GaN(0001) with a mixed 3:1 OH:H2O termination, one group on every top Ga atom, inhibitor layer of aniline (bound by aniline + OH* → C6H6N* + H2O), in-plane cell area 1.05 nm² by r²SCAN+rVV10 (remark: this method missed its lab check on layers' densities and losses; sensitive to the site; some protons have moved; the slab has a lower form; this layer may not form) -> saturation density of molecules, until sites are exhausted or further molecules bind over 0.5 eV more weakly than the first 2.9 molecules per nm²
(101) surface of α-cristobalite SiO2 with 4.9 Si–H bonds per nm², reaction HfCp(NMe2)3 → Hf(C5H5)(NMe2)2* + NMe2* (opening one of the surface's Si-O bonds; HfCp(NMe2)3 = (cyclopentadienyl)tris(dimethylamido)hafnium), in-plane cell area 1.63 nm² by r²SCAN+rVV10 (remark: not checked against measurements) -> ΔE_rxn (separated reactants → adsorbed products) 0.00 eV
a-Si3N4 with 4.3 NH2/nm² and 4.3 NH/nm², HfCl4 adsorbed on a full inhibitor layer of (3-aminopropyl)triethoxysilane (bound by APTES → SiC9H22NO3* + H*; 1.7 per nm²), less one molecule per cell,, in-plane cell area 1.16 nm² by HSE06-D3(BJ)//r²SCAN+rVV10 (remark: not checked against measurements; one patch of a glass that a learned potential made; the slab has a lower form) -> non-dissociative adsorption energy (negative if bound) -2.65 eV
bare W(110), reaction Mo(cht)(CO)3 → Mo(cht)(CO)2* + CO* (Mo(cht)(CO)3 = tricarbonyl(cycloheptatriene)molybdenum) at a full inhibitor layer of 3-hexyne (bound by hexyne → C6H9* + ½ H2; 3.4 per nm²), less one molecule per cell,, 1.48 nm² cell, gas at 10 Pa by transition-state theory on optB88-vdW//r²SCAN+rVV10 (remark: not checked against measurements; from a constrained structure, not a true saddle; the rate leaves out the wait in a deeper state, so may be far too fast; the top may be a constrained point on the way into the layer; with estimated vibrations) -> log10 of the reaction probability per surface collision at 250 °C -4.3
bare cubic TaN(100), distorted, reaction MoO2Cl2 → MoO2Cl* + Cl* at a full inhibitor layer of (dimethylamino)trimethylsilane (bound by SiMe3(NMe2) → SiC5H14N* + ½ H2; 1.9 per nm²), in-plane cell area 1.54 nm² by r²SCAN+rVV10 (remark: an unconfirmed saddle; its electronic state is in doubt; the ideal slab's distortion is peculiar to this cell) -> Bader charge on the reacting Ta atom in the transition state 1.94 e, Bader charge on the reacting N atom in the transition state -1.37 e, Bader charge on the reacting Mo atom in the transition state 1.66 e, Bader charge on the reacting Cl atom in the transition state -0.68 e
clean TiN(100), reaction C12H28NSi* + H2 → SiMe2(nOct)(NMe2) + H* at a full inhibitor layer of (dimethylamino)dimethyl(octyl)silane (bound by SiMe2(nOct)(NMe2) → SiC12H28N* + ½ H2; 1.1 per nm²), in-plane cell area 1.78 nm² by r²SCAN+rVV10 (remark: this method missed its lab check on layers' densities and losses; crowded by its periodic images; the reference surface relaxed to a lower form) -> activation barrier from the adsorbed state 0.67 eV, energy of the transition state with respect to the separated reactants 0.57 eV
bare Ru(0001) surface, HfCl4 adsorbed on a full inhibitor layer of 1-octanethiol (bound by OctSH → C8H17S* + ½ H2; 5.7 per nm²), 1.57 nm² surface unit cell, gas-phase pressure of 10 Pa by transition-state theory on r²SCAN+rVV10 (remark: not checked against measurements; with estimated vibrations) -> base-10 logarithm of the equilibrium fractional coverage of the intact adsorbate at 250 °C, without reactions -10.6
m-HfO2(-111) with surface hydroxyls present as bridging OH (2.3 nm⁻²) and terminal OH (2.3 nm⁻²), reaction Mo(CO)6 → Mo(CO)5* + CO, in-plane cell area 1.31 nm² by HSE06-D3(BJ)//r²SCAN+rVV10 (remark: not checked against measurements) -> ΔE_rxn (separated reactants → adsorbed products) -0.73 eV, ΔE_r for non-interacting reactants going to non-interacting products -0.13 eV, byproduct desorption energy, E_des 0.61 eV
bare Mo(110) surface, tris(tert-butoxy)(hydroxy)silane adsorbed on a full inhibitor layer of aniline (bound by aniline → C6H6N* + ½ H2; 2.6 per nm²), in-plane cell area 1.54 nm² by transition-state theory on optB88-vdW//r²SCAN+rVV10 (remark: not checked against measurements; with estimated vibrations) -> Arrhenius activation energy E_a,des for desorption of the intact molecule, T = 250 °C 1.06 eV, common logarithm of k_des in s⁻¹ for the molecularly adsorbed species leaving intact at 150 °C 7.0, common logarithm of k_des in s⁻¹ for the molecularly adsorbed species leaving intact at 250 °C 9.5, common logarithm of k_des in s⁻¹ for the molecularly adsorbed species leaving intact at 350 °C 11.1
Cl-terminated Si0.5Ge0.5(100)-(2×1) (one Cl per dimer atom), reaction SiH3Cl → SiH3* + Cl* (opening one of the surface's Si-Ge bonds), 1.22 nm² surface unit cell, gas-phase pressure of 10 Pa by transition-state theory on ωB97M-V//r²SCAN+rVV10 (remark: r2SCAN+rVV10 missed its lab check on sticking probabilities; a lower path may exist; one random arrangement of the alloy; the product can fall back, so it assumes a further step that takes 1 s; with estimated vibrations) -> log10 of the net turnover frequency in s⁻¹ at 150 °C, neglecting competing reactions -26.0, log10 of the net turnover frequency in s⁻¹ at 250 °C, neglecting competing reactions -22.4, log10 of the net turnover frequency in s⁻¹ at 350 °C, neglecting competing reactions -20.9, log10 of the net turnover frequency in s⁻¹ at 450 °C, neglecting competing reactions -19.8
hydroxylated monoclinic ZrO2 (-111) surface with a bridging OH density of 4.5 nm⁻², reaction Ru(C6H6)(chd) → Ru(C6H6)* + chd (Ru(C6H6)(chd) = (benzene)(1,3-cyclohexadiene)ruthenium), 1.33 nm² surface unit cell, gas-phase pressure of 10 Pa by transition-state theory on r²SCAN+rVV10 (remark: this method missed its lab check on sticking probabilities; a lower path may exist) -> Arrhenius activation energy for reaction from the adsorbed state (250 °C) 2.07 eV, log₁₀ of the Arrhenius prefactor for the surface reaction starting from the adsorbed state, in s⁻¹, at 250 °C 12.8, lg(k/s⁻¹) for the reaction starting from the adsorbed state, 250 °C -7.1, log10(k_rev/s⁻¹) at 250 °C 6.5, log10 of the reaction probability per surface collision at 250 °C -16.8
Si(100)-(2×1) surface with one NH2 and one H per dimer and all NH2 groups aligned on one side of the row, RuO4 adsorbed, in-plane cell area 1.18 nm² by transition-state theory on r²SCAN+rVV10 (remark: not checked against measurements; a lower, reacted state exists; an electron probably moves on adsorption) -> Arrhenius activation energy E_a,des for desorption of the intact molecule, T = 250 °C 0.60 eV, log₁₀ of the Arrhenius prefactor for desorption of the intact molecule, in s⁻¹, at 250 °C 14.7, common logarithm of k_des in s⁻¹ for the molecularly adsorbed species leaving intact at 150 °C 7.4, common logarithm of k_des in s⁻¹ for the molecularly adsorbed species leaving intact at 250 °C 8.8, common logarithm of k_des in s⁻¹ for the molecularly adsorbed species leaving intact at 350 °C 9.7, common logarithm of k_des in s⁻¹ for the molecularly adsorbed species leaving intact at 450 °C 10.4
wurtzite-structure (B4) CoO(0001) with 5.7 bridging OH per nm², standing in for the native oxide of cobalt, reaction C2H5O* → C2H4O + H* at a full inhibitor layer of ethanol (bound by EtOH + OH* → C2H5O* + H2O; 5.7 per nm²), in-plane cell area 1.40 nm² by r²SCAN+rVV10 (remark: an unconfirmed saddle; the saddle may be that of another motion) -> d_TS(C–H) of the bond cleaved in the reaction 2.41 Å, O-Co interatomic distance at the TS geometry (min. of 3 bonds broken in the reaction) 2.03 Å, longest of the 3 scissile O–Co bond lengths in the TS geometry 3.46 Å, lower bound on the imaginary frequency of the transition state 107 cm-1
disordered RuO2 on Ru(0001) with an OH density of 3.8 nm⁻² (ruthenium native-oxide model), bis(ethylcyclopentadienyl)ruthenium adsorbed on a full inhibitor layer of butanethiol (bound by BuSH + OH* → C4H9S* + H2O; 3.8 per nm²), less one molecule per cell,, 1.57 nm² surface unit cell, gas-phase pressure of 10 Pa by transition-state theory on optB88-vdW//r²SCAN+rVV10 (remark: not checked against measurements; its electronic state is in doubt; one patch of a glass that a learned potential made; the reference layer relaxed to a lower form; with estimated vibrations) -> base-10 logarithm of the equilibrium fractional coverage of the intact adsorbate at 250 °C, without reactions -4.1
amorphous Al2O3 with 7.2 OH per nm², reaction O-H* + MoO2(acac)2 → O-MoO2(acac)* + Hacac (MoO2(acac)2 = bis(acetylacetonato)dioxomolybdenum) at a full inhibitor layer of aniline (bound by aniline + OH* → C6H6N* + H2O; 4.5 per nm²), less one molecule per cell,, 1.11 nm² cell, gas at 10 Pa by transition-state theory on optB88-vdW//r²SCAN+rVV10 (remark: not checked against measurements; a higher saddle may lie on the way; crowded by its periodic images; from a constrained structure, not a true saddle; one patch of a glass that a learned potential made; the slab has a lower form; the top may be a constrained point on the way into the layer; with estimated vibrations) -> log10 of the net turnover frequency in s⁻¹ at 150 °C, neglecting competing reactions -35.3, log10 of the net turnover frequency in s⁻¹ at 250 °C, neglecting competing reactions -29.4, log10 of the net turnover frequency in s⁻¹ at 350 °C, neglecting competing reactions -25.4
amorphous MoO3 with 4.1 OH per nm² (a model of molybdenum's native oxide), carrying the product of O-H* + Mo(NMe2)4 → O-Mo(NMe2)3* + HNMe2, reaction Mo(NMe2)3* + H2 → MoH(NMe2)2* + HNMe2, in-plane cell area 1.46 nm² by rev-vdW-DF2//r²SCAN+rVV10 (remark: not checked against measurements; its electronic state is in doubt; one patch of a glass that a learned potential made; the precursor's own reaction is doubtful) -> ΔE_rxn (separated reactants → adsorbed products) -0.10 eV
H/4H-SiC(0001) (one H on every first-layer Si), reaction Si-H* + RuO4 → Si-(RuO4·H)*, 0.98 nm² surface unit cell, gas-phase pressure of 10 Pa by transition-state theory on optB88-vdW//r²SCAN+rVV10 (remark: r2SCAN+rVV10 missed its lab check on sticking probabilities; on the hexagonally stacked one of this polytype's two terraces; with estimated vibrations) -> log10 of the net turnover frequency in s⁻¹ at 150 °C, neglecting competing reactions -1.0, log10 of the net turnover frequency in s⁻¹ at 250 °C, neglecting competing reactions -0.6, log10 of the net turnover frequency in s⁻¹ at 350 °C, neglecting competing reactions -0.3, log10 of the net turnover frequency in s⁻¹ at 450 °C, neglecting competing reactions 0.0
bare Cu(111) surface, reaction CoCp(CO)2 → Co(C5H5)(CO)* + CO* (CoCp(CO)2 = dicarbonyl(cyclopentadienyl)cobalt) at a full inhibitor layer of aniline (bound by aniline → C6H6N* + ½ H2; 5.4 per nm²), less one molecule per cell,, 1.48 nm² surface unit cell, gas-phase pressure of 10 Pa by transition-state theory on r²SCAN+rVV10 (remark: not checked against measurements; from a constrained structure, not a true saddle; the product can fall back, so it assumes a further step that takes 1 s; the top may be a constrained point on the way into the layer; with estimated vibrations) -> log10 of the net turnover frequency in s⁻¹ at 150 °C, neglecting competing reactions -27.5, log10 of the net turnover frequency in s⁻¹ at 250 °C, neglecting competing reactions -24.8, log10 of the net turnover frequency in s⁻¹ at 350 °C, neglecting competing reactions -22.9
amorphous InGaZnO4 film surface with an areal OH density of 6.9/nm², reaction O-H* + Hf(OtBu)4 → O-Hf(OtBu)3* + tBuOH (Hf(OtBu)4 = tetrakis(tert-butoxo)hafnium), in-plane cell area 2.33 nm² by ωB97M-V//r²SCAN+rVV10 (remark: not checked against measurements; one patch of a glass that a learned potential made; the slab has a lower form) -> ΔE_rxn (separated reactants → adsorbed products) -2.71 eV, ΔE_r for non-interacting reactants going to non-interacting products -2.11 eV, byproduct desorption energy, E_des 0.60 eV
bare tetragonal W2N(001), β-Mo2N-type, bis(ethylcyclopentadienyl)ruthenium adsorbed, 1.46 nm² surface unit cell, gas-phase pressure of 10 Pa by transition-state theory on r²SCAN+rVV10 (remark: not checked against measurements; crowded by its periodic images; the adsorbed molecule has a nearly broken bond; the slab has a lower form) -> base-10 logarithm of the equilibrium fractional coverage of the intact adsorbate at 250 °C, without reactions 0.0
a-TiO2 with 4.1 OH nm⁻², bearing O-Ru(C5H5)* from O-H* + RuCp2 → O-Ru(C5H5)* + CpH, reaction Ru(C5H5)* + H2 → RuH(C5H5)* + H* (with that H on an atom that held the fragment), in-plane cell area 1.46 nm² by rev-vdW-DF2//r²SCAN+rVV10 (remark: not checked against measurements; a lower path may exist; includes a rearrangement of the surface; one patch of a glass that a learned potential made) -> activation barrier from the adsorbed state 1.01 eV
wurtzite CoO(0001) bearing 5.7 bridging OH per square nanometre as a stand-in for cobalt's native oxide, against amorphous SiO2 bearing 4.1 OH per square nanometre, initial uptake of bis(ethylbenzene)molybdenum with no inhibitor, precursor pressure of 10 Pa by transition-state theory on optB88-vdW//r²SCAN+rVV10 (no better than guessing on published processes) (remark: r2SCAN+rVV10 missed its lab check on sticking probabilities; first steps on ideal surfaces, not a film's selectivity; one patch of a glass that a learned potential made; the limits are for a further step that takes 1 s or no time; the slab has a lower form; this approach missed its lab check on selectivity; this method nearly closes the oxide's gap; uptake on SiO2 is rough; uptake on oxidised Co may be too low) -> lower bound on log10 of the oxidized Co:SiO2 uptake-rate ratio at 150 °C -0.6, lower bound on log10 of the oxidized Co:SiO2 uptake-rate ratio at 250 °C 0.6, lower bound on log10 of the oxidized Co:SiO2 uptake-rate ratio at 350 °C 0.6, upper bound of the log10 uptake-rate ratio of oxidised Co to SiO2 at 150 °C 2.6, upper bound of the log10 uptake-rate ratio of oxidised Co to SiO2 at 250 °C 4.9, upper bound of the log10 uptake-rate ratio of oxidised Co to SiO2 at 350 °C 6.5
OH-terminated wurtzite ZnO(0001) with a bridging hydroxyl density of 5.6 nm⁻², reaction Ru(tmm)(CO)3 → Ru(tmm)(CO)2* + CO (Ru(tmm)(CO)3 = tricarbonyl(trimethylenemethane)ruthenium) at a full inhibitor layer of (dimethylamino)trimethylsilane (bound by SiMe3(NMe2) + H* → SiC3H9* + C2H7N; 2.8 per nm²), less one molecule per cell,, 1.44 nm² surface unit cell, gas-phase pressure of 10 Pa by transition-state theory on optB88-vdW//r²SCAN+rVV10 (remark: not checked against measurements; from a constrained structure, not a true saddle; the polar slab has an unscreened field; with estimated vibrations) -> lg(k/s⁻¹) for the reaction starting from the adsorbed state, 250 °C -3.9
bare Pt(111) surface, reaction [C4H9O3P]H* + MoO2Cl2 → [C4H9O3P]MoO2Cl* + HCl at a full inhibitor layer of butylphosphonic acid (bound by BuPO3H2 → PC4H10O3* + ½ H2; 4.8 per nm²), 1.67 nm² surface unit cell, gas-phase pressure of 10 Pa by transition-state theory on r²SCAN+rVV10 (remark: not checked against measurements; a chelated product may be lower; with estimated vibrations) -> log10(k_rev/s⁻¹) at 400 °C 12.2
bare TiSi2(001) in the C54 phase, reaction Hf(MeCp)2Me(OMe) → C14H19HfO* + H* (by C-H scission; Hf(MeCp)2Me(OMe) = methoxo(methyl)bis(methylcyclopentadienyl)hafnium), 1.57 nm² surface unit cell, gas-phase pressure of 10 Pa by transition-state theory on optB88-vdW//r²SCAN+rVV10 (remark: r2SCAN+rVV10 missed its lab check on sticking probabilities; a lower, reacted state exists; the saddle may be that of another motion; the slab has a lower form; with estimated vibrations) -> Arrhenius activation energy for reaction from the adsorbed state (250 °C) 0.22 eV, lg(k/s⁻¹) for the reaction starting from the adsorbed state, 250 °C 10.5, log10(k_rev/s⁻¹) at 250 °C 6.8, log10 of the reaction probability per surface collision at 250 °C 0.0
amorphous WO3 with 4.1 OH per nm² (a model of tungsten's native oxide), carrying the product of O-H* + Mo(NtBu)2(NMe2)2 → O-Mo(NtBu)2(NMe2)* + HNMe2, reaction Mo(NtBu)2(NMe2)* + H2 → MoH(NtBu)(NHtBu)(NMe2)*, 1.46 nm² surface unit cell, gas-phase pressure of 10 Pa by transition-state theory on HSE06-D3(BJ)//r²SCAN+rVV10 (remark: not checked against measurements; one patch of a glass that a learned potential made; the precursor's own reaction is doubtful; with estimated vibrations) -> lg(k/s⁻¹) for the reaction starting from the adsorbed state, 250 °C -5.0
bare Rh(111), reaction MoCl5 → MoCl4* + Cl* at a full inhibitor layer of (dimethylamino)trimethylsilane (bound by SiMe3(NMe2) → SiC5H14N* + ½ H2; 2.0 per nm²), 0.99 nm² cell, gas at 10 Pa by transition-state theory on optB88-vdW//r²SCAN+rVV10 (remark: not checked against measurements; an unconfirmed saddle; its electronic state is in doubt; r2SCAN+rVV10's magnetism here may be an artefact; the inhibitors move aside, over an unknown barrier; the product can fall back, so it assumes a further step that takes 1 s; with estimated vibrations) -> log10 of the net turnover frequency in s⁻¹ at 250 °C, neglecting competing reactions -3.9, log10 of the net turnover frequency in s⁻¹ at 400 °C, neglecting competing reactions -2.9, log10 of the net turnover frequency in s⁻¹ at 550 °C, neglecting competing reactions -2.3
hydroxylated rutile SnO2(110) (4.7 terminal and 4.7 bridging OH per nm²), MoCl5 adsorbed on a full inhibitor layer of (dimethylamino)trimethylsilane (bound by SiMe3(NMe2) + H* → SiC3H9* + C2H7N; 2.3 per nm²), 1.29 nm² surface unit cell, gas-phase pressure of 10 Pa by transition-state theory on HSE06-D3(BJ)//r²SCAN+rVV10 (remark: not checked against measurements; sensitive to the slab's thickness; with estimated vibrations) -> base-10 logarithm of the equilibrium fractional coverage of the intact adsorbate at 400 °C, without reactions -9.7